Simulation summary

In2Al5P5N2 (R3m) | DFT-PBEsol | theoretical band gap E<sub>g</sub>: 0.0 eV
V<sub>5</sub>Hf (P2/m, No. 10), lattice fixed to that of TiV<sub>5</sub> | DFT (LDA) | density of states within about 0.2 eV of the Fermi energy: 1.635 states/eV per atom
C6H10Cl4N4Ni (P-1), on the lattice of C6H10Cl4N4Pt | HSE06+D3(BJ) | theoretical E<sub>g</sub> (direct): 3.793 eV
GaKFr<sub>2</sub>Cl<sub>6</sub> (Fm-3m, No. 225) | TPSSh | theoretical band gap E<sub>g</sub>: 4.5 eV
CoRh<sub>7</sub> (Fm-3m, No. 225) | HISS (remark: not the ground state; without LO-TO splitting) | highest optical phonon frequency at Γ: 256 cm-1
HfZr<sub>3</sub>CN<sub>3</sub> (P4/mmm, No. 123) | MS2 | density of states within about 0.2 eV of the Fermi energy: 0.287 states/eV per atom
SnTi2Se6 (C2/m) | rev-vdW-DF2 | volume: 24 Å³/atom
tetragonal Ga5RuU (P4/mmm) | DFT (r2SCAN) (remark: not the ground state) | density of states within about 0.2 eV of the Fermi energy: 0.583 states/eV per atom | electron spin polarization in an energy window around E<sub>F</sub>: 31.09 % | largest local spin magnetic moment μ<sub>spin</sub>: 2.182 μ_B
Ir<sub>6</sub>MoNb (P-6m2, No. 187) | DFT (r2SCAN) | volume: 15 Å³/atom
Ir2Rh3Ag (P3m1), -0.75% uniaxial strain along [0001] | PET-MAD-S 1.6 (machine-learned potential) | E<sub>strain</sub>: 0.966 meV/atom | uniaxial stress σ (positive in tension): -2.780 GPa
SnCu3O4 (Pc) | DFT (r2SCAN) | density of states within about 0.4 eV of the Fermi energy: 0.361 states/eV per atom | electron spin polarization in an energy window around E<sub>F</sub>: -66.34 % | largest local spin magnetic moment μ<sub>spin</sub>: 0.378 μ_B
CuCoRu<sub>2</sub>Nb<sub>4</sub> (Amm2, No. 38) | DFT-PBEsol | volume: 15 Å³/atom
double perovskite Ba2MgWO6 (Fm-3m) | hybrid DFT (HSE06) | theoretical E<sub>g</sub> (direct): 4.423 eV
C<sub>10</sub>H<sub>6</sub>I<sub>6</sub>N<sub>2</sub>O<sub>2</sub> (P-1, No. 2) | DFT (LDA) (remark: doubtful) | conduction-band effective mass: 2.53 m_0
MnAu2Ag6 (P-1), -2% uniaxial strain along [100] | v2-sregTM | total magnetic moment per atom: 0.5 Bohr magnetons per atom
CdSc<sub>2</sub>CSn (P4/mmm, No. 123) | DFT-PBEsol | B<sub>0</sub>: 100 GPa